Calculations on the band of the antisymmetric Mo-Cl stretch of Cl bonded to Mo and W (one mode per cell) at the reacting site after the step MoCl5 → MoCl4* + Cl* on bare tungsten (110) substrate (in-plane cell area of 1.1 nm²) with rev-vdW-DF2 (remark: such values missed their lab check in r2SCAN+rVV10; the product may have lower forms) yield a harmonic wavenumber of 301 cm-1.
Calculations on the reaction 1/2 I2(g) → I(surface) on Au(100) slab, initially bare, with I surface coverage of 5.9 atoms per square nanometre (surface area of 1.34 nm² per cell) with r2SCAN+rVV10 (remark: this method missed its lab check) yield a mean reaction energy (from zero up to this coverage) of -1.45 eV and a mean reaction energy (from 3.0 per nm² up to this coverage) of -1.35 eV.
Calculations on a Zn atom (neighbours O at 1.95, 1.97 and 1.98 Å; H at 1.66 Å; nearest metal Zn at 2.92 Å; 1.66 Å from the defect) at an O vacancy with one H 2.6 Å away (charge +1; as H on metal; the missing O was bonded to 1 In and 3 Zn; the metals nearest to the vacant site are Zn at 2.4 Å, Zn at 2.6 Å, Zn at 2.7 Å, In at 2.9 Å and Zn at 3.1 Å) in amorphous InZnO_x (In/Zn = 1/5) with LAK on r2SCAN geometries (remark: such values missed their lab check; a learned potential made the glass; includes a lasting rearrangement of the glass) yield a quadrupole coupling C_Q of ⁶⁷Zn of 13.4 MHz and a field-gradient asymmetry η of 0.81.
With r2SCAN, we obtain for the (2 1 1) face of ScN in Fm-3m (slab thickness 15.6 Å, 1×1 surface unit cell, geometry optimized, interplanar distance at the cut 0.92 Å, mixed Sc/N termination on both faces, Sc at depth 1.38 Å from the uppermost atom) (remark: may depend on the slab's thickness) an outward displacement from the bulk site of -0.01 Å, a lateral displacement from the bulk site of 0.12 Å, a Bader charge of 1.89 e and a shortest Sc-N distance of 2.126 Å.
Calculations on the reaction O-InCl2* + H2O → O-InCl(OH)* + HCl (co-reactant's ligand exchange; following O-H* + InCl3 → O-InCl2* + HCl; the grafted In is bonded to one O and one OH of the surface) on hydroxylated (110) face of rutile SnO2 with 4.7 terminal OH and 4.7 bridging OH per nm² (A = 1.29 nm² per surface cell) with rev-vdW-DF2//r2SCAN+rVV10 (remark: r2SCAN+rVV10 missed its lab check on barriers; sensitive to the slab's thickness) yield an activation barrier (from the adsorbed state) of 1.06 eV, a transition-state energy (relative to the separated reactants) of 0.22 eV and a reverse barrier (from the adsorbed products) of 0.04 eV.
Calculations on an O vacancy near the interface of amorphous Al2O3 on monolayer MoS2 (interface 2, depth 2.8 Å into a-Al2O3, 3 aluminum neighbors) with r2SCAN+rVV10 (remark: one site in one model; one charge is only metastable; includes a wider rearrangement of the stack; the same calculation in HSE06 missed its lab check) yield a transition level above valence band of monolayer MoS2 (+1/0) of 2.08 eV.
With HSE06, we obtain for P on the S site (P_S) in zincblende ZnS in F-43m (μ_tot(q = +3) = 0 μB, μ_tot(q = +2) = 1 μB) (remark: it has rearranged away from the named sites; one charge is never the lowest (negative U); from an extrapolated curve; such values missed their lab check) a relaxation energy (charge +3, from the geometry of charge +2) of 1.18 eV.
With G0W0@r2SCAN + r2SCAN relaxation energies, we obtain for Se on the O site (Se_O) in cubic Sc2O3 in Ia-3 (remark: a charge may not be stable; the host's gap may be too narrow; not converged with the cell's size; not checked against measurements) a transition level above valence band (+2/0) of 2.35 eV.
Calculations on a B–K defect pair (B_Si–K_i) in quartz (SiO2) in P3221 (charge state 0) with r2SCAN (remark: such values missed their lab check) yield an initial-state Si 2p binding-energy shift from the perfect crystal (one atom 4.0 Å from the defect's centre) of 0.32 eV and an initial-state Si 2p binding-energy shift from the perfect crystal (one atom 4.2 Å from the defect's centre) of 0.45 eV.
With r2SCAN, we obtain for an N dangling bond (backed by two Si and one Ga) with added H near the interface of Si3N4 on the polar faces of Al0.25Ga0.75N (1.3 Å into the amorphous Si3N4 from interface 1, the metal face, (0001), of Al0.25Ga0.75N against Si3N4) (remark: one site in one model; a lower structure may be missing; a form with H as a separate proton is probably lower; not checked against measurements) a binding energy (positive if bound) relative to a free H atom (Fermi level at the VBM of Al0.25Ga0.75N) of 3.86 eV.
Calculations on the band of the bend of SiH bonded to three Si (mixed with the symmetric Si-C stretch of CH3 bonded to Si; 2 modes per cell) at the reacting site after the step Si-H* + SiMe3Cl → Si-SiMe3* + HCl on H-saturated Si(100)-2×1 (two H per dimer, one on each Si) (in-plane cell area of 1.2 nm²) with rev-vdW-DF2 (remark: not checked against measurements; the product may have lower forms) yield an infrared intensity (per cell, field normal to the surface) of 2.1 km/mol.
Calculations on a surface Cu atom (bonded to 8 Cu, and to O of the adsorbate; 0.1 Å above the adsorbate-free surface's top heavy atom; one of 3 alike) beside intact adsorbed MoO2Cl2 on bare Cu(100) slab (θ = 0.99 nm⁻²) with PBEsol ΔSCF on r2SCAN+rVV10 geometries (remark: its lab check passed, but had no case like this; at best metastable, as a reacted form is lower) yield a core-level Cu 2p3/2 binding energy (from the Fermi level, calibrated to one measured line) of 932.53 eV and a core-level Cu 2p3/2 binding-energy shift (relative to the substrate's own line) of -0.28 eV.
Calculations on P on Si's site next to Ti on Si's site in beta-Si3N4 in P63/m (charge -2, spin 1/2, about C1 symmetry, nucleus: Ti with 4 N at 1.93 to 1.99 Å, part of the defect and with the most spin) with PBEsol on HSE06 geometries (remark: transition-metal guests' couplings missed their lab check; the orbital term is left out, and may be large) yield an axial ⁴⁷Ti hyperfine coupling b (A∥ = a + 2b) of -12.7 MHz.
Calculations on an In atom (bonded to 6 O; 3.86 Å from the defect) at an O vacancy holding one H (charge +1; as H on metal; the missing O was bonded to 1 In and 2 Ga; nearest metals Ga at 1.9 Å, Ga at 2.5 Å, In at 2.6 Å, In at 2.9 Å and Ga at 3.6 Å) in amorphous InGaO_x (In/Ga = 2/1) with HSE06 on r2SCAN geometries (remark: such values missed their lab check, which had only other elements; a learned potential made the glass; the sign means little, as η is near 1) yield a quadrupole coupling C_Q of ¹¹⁵In of 178 MHz.
With r2SCAN, we obtain for a Ga atom (bonded to 5 O; 3.82 Å from the defect) at an O vacancy holding one H (charge -1; as H on metal; the missing O was bonded to 1 In and 2 Ga; nearest metals Ga at 1.8 Å, In at 2.1 Å, Ga at 2.1 Å, Ga at 3.4 Å and Ga at 3.6 Å) in amorphous InGaO_x (In/Ga = 1/5) (remark: not checked against measurements; a learned potential made the glass; metals trap two of the electrons, and in HSE06 such forms are almost never as stable as charge +1; without the cell's charged background, about 0.2 eV higher per unit of positive charge; with the core hole its sign may differ) an initial-state Ga 1s binding-energy shift (relative to its element's mean in the defect-free film) of -0.47 eV and an initial-state Ga 1s binding-energy shift (relative to the same atom without the defect) of 0.01 eV.
Calculations on Ag on the Al site (Ag_Al) in ScAl in Pm-3m with r2SCAN (remark: not checked against measurements) yield a solution energy (against bulk Ag and bulk Al) of 0.43 eV.